compound & functional & log10 of the direct hole Auger coefficient Cp [cm⁶/s] \\
\hline
GaIn3As4 under +2% strain & golden rule with model ε(q) on k·p from HSE with spin-orbit coupling, exact exchange interpolated by composition & -27.61 \\